First-principles data

## Ga₂Ag₂TeS₃(001) (space group C2, #5), outermost layer Ag, subsurface Te, from the bulk band edges
r²SCAN results
ionisation energy: 5.48 eV

## GdTa3O9 (space group C2/m), (201) surface, ending in Gd over 2 O, from the bulk band edges
r²SCAN results
ionisation energy: 6.40 eV

## YBO₃(310) (space group Cmcm, #63), outermost layer 2 B, subsurface 2 O, from the bulk band edges
r²SCAN results
ionisation energy: 6.92 eV

## ScBiSe₃(10-2) (space group P2₁/m, #11), outermost layer Se, subsurface Se and Sc, from the bulk band edges
r2SCAN+rVV10 results
ionisation energy: 5.35 eV